First-principles data

Within HSE06, V_O with added N near the a-HfO2/a-In3GaZn2O8 interface (0.1 Å from interface 1 on the amorphous HfO2 side) (remark: one site in one model; this method missed its lab check) is found to have a thermodynamic transition level ε(+1/-1) relative to the valence band maximum of amorphous In3GaZn2O8 of 1.79 eV. a-Al2O3/a-In3GaZn2O8 interface with a nearby oxygen vacancy (site with 2 Al and 1 In neighbors in amorphous Al2O3, 2.0 Å away from interface 1) was studied in r²SCAN (remark: one site in one model; one charge is only metastable; a nearby site is lower; a lower state of another sort isn't counted; includes a wider rearrangement of the stack; not converged with the cell's size; a lower structure may be missing; the same calculation in HSE06 missed its lab check), where its thermodynamic transition level ε(+2/+1) relative to the valence band maximum of amorphous In3GaZn2O8 equals 2.17 eV and its thermodynamic transition level ε(+2/0) relative to the valence band maximum of amorphous In3GaZn2O8 equals 1.78 eV.